Simulation summary

the reaction Mo(PhEt)2(g) + 2 chd(g) → Mo(s) + 2 cyclo[C(CHCH2)CHCHCHCHCH](g) + 2 cyclo[CH2CH2CH2CH2CHCH](g) (PhEt: ethylbenzene, chd: 1,3-cyclohexadiene) was studied in optB88-vdW//rev-vdW-DF2 (remark: this method missed its lab check, putting depositions too far uphill), where its reaction energy from total electronic energies equals -1.28 eV, its reaction free energy ΔG(T = 200 °C, p_i = 1 bar for each gas) equals -2.19 eV, its reaction free energy ΔG(T = 300 °C, p_i = 1 bar for each gas) equals -2.38 eV and its reaction free energy ΔG(T = 400 °C, p_i = 1 bar for each gas) equals -2.57 eV. Within rev-vdW-DF2, the reaction MoCl₄(g) + 12 SiHCl₃(g) → MoSi₂(s) + 10 SiCl₄(g) + 6 H₂(g) (remark: this method missed its lab check, putting depositions too far uphill) is found to have a reaction energy from total electronic energies of -3.88 eV, a reaction free energy ΔG(T = 200 °C, p_i = 1 bar for each gas) of -4.47 eV, a reaction free energy ΔG(T = 300 °C, p_i = 1 bar for each gas) of -4.54 eV and a reaction free energy ΔG(T = 400 °C, p_i = 1 bar for each gas) of -4.62 eV. the reaction 16/3 CuAl2(s) + [CuCl]4(g) → 28/3 CuAl(s) + 2/3 [AlCl3]2(g) was studied in rev-vdW-DF2 (remark: this method missed its lab check, putting depositions too far uphill), where its reaction energy from total electronic energies equals -6.86 eV, its reaction free energy ΔG(T = 200 °C, p_i = 1 bar for each gas) equals -6.21 eV, its reaction free energy ΔG(T = 300 °C, p_i = 1 bar for each gas) equals -6.08 eV and its reaction free energy ΔG(T = 400 °C, p_i = 1 bar for each gas) equals -5.94 eV. Within r2SCAN+rVV10//rev-vdW-DF2, the reaction Ru(cymene)(tmm)(g) + 4 CH3CH(CH3)OH(g) → Ru(s) + 4 CH3C(CH3)O(g) + 7 C2H4(g) (cymene: p-cymene, tmm: trimethylenemethane) (remark: this method missed its lab check, putting depositions too far uphill) is found to have a reaction energy from total electronic energies of 5.67 eV, a reaction free energy ΔG(T = 200 °C, p_i = 1 bar for each gas) of -0.15 eV, a reaction free energy ΔG(T = 300 °C, p_i = 1 bar for each gas) of -1.22 eV and a reaction free energy ΔG(T = 400 °C, p_i = 1 bar for each gas) of -2.27 eV. the reaction Ir(EtCp)(chd)(g) + 9/2 H2(g) → Ir(s) + 13/2 C2H4(g) (chd: 1,3-cyclohexadiene) was studied in RPBE//rev-vdW-DF2 (remark: this method missed its lab check, putting depositions too far uphill), where its reaction energy from total electronic energies equals -0.11 eV, its reaction free energy ΔG(T = 200 °C, p_i = 1 bar for each gas) equals -1.43 eV, its reaction free energy ΔG(T = 300 °C, p_i = 1 bar for each gas) equals -1.79 eV and its reaction free energy ΔG(T = 400 °C, p_i = 1 bar for each gas) equals -2.14 eV. the reaction Rh(Me-amd)(CO)2(g) + 5/4 O2(g) → Rh(s) + 2 HCN(g) + 3 CO(g) + CH4(g) + 3/2 H2O(g) (Me-amd: N,N'-dimethylacetamidinate) was studied in optB88-vdW//rev-vdW-DF2 (remark: this method missed its lab check, putting depositions too far uphill), where its reaction energy from total electronic energies equals -0.72 eV, its reaction free energy ΔG(T = 200 °C, p_i = 1 bar for each gas) equals -4.77 eV, its reaction free energy ΔG(T = 300 °C, p_i = 1 bar for each gas) equals -5.53 eV and its reaction free energy ΔG(T = 400 °C, p_i = 1 bar for each gas) equals -6.28 eV. the reaction 5 MoO2Br2(g) + 8 SiCl4(g) + 21 H2(g) → Mo5Si3(s) + 5 SiBr2Cl2(g) + 22 HCl(g) + 10 H2O(g) was studied in r2SCAN+rVV10//rev-vdW-DF2 (remark: this method missed its lab check, putting depositions too far uphill), where its reaction energy from total electronic energies equals 8.98 eV, its reaction free energy ΔG(T = 200 °C, p_i = 1 bar for each gas) equals 7.30 eV, its reaction free energy ΔG(T = 300 °C, p_i = 1 bar for each gas) equals 6.55 eV and its reaction free energy ΔG(T = 400 °C, p_i = 1 bar for each gas) equals 5.85 eV. the reaction 1/2 Co2(CO)8(g) → Co(s) + 4 CO(g) was studied in rev-vdW-DF2 (remark: this method missed its lab check, putting depositions too far uphill), where its reaction energy from total electronic energies equals 3.22 eV, its reaction free energy ΔG(T = 200 °C, p_i = 1 bar for each gas) equals 0.56 eV, its reaction free energy ΔG(T = 300 °C, p_i = 1 bar for each gas) equals 0.05 eV and its reaction free energy ΔG(T = 400 °C, p_i = 1 bar for each gas) equals -0.44 eV.